DFT results

compound; theory; remark; migration barrier of the pair of substitutional Ta and a vacancy on Ru sites [eV]
tantalum diffusion in the Ru lattice; RPBE; the same calculation in r2SCAN missed its lab check; 2.18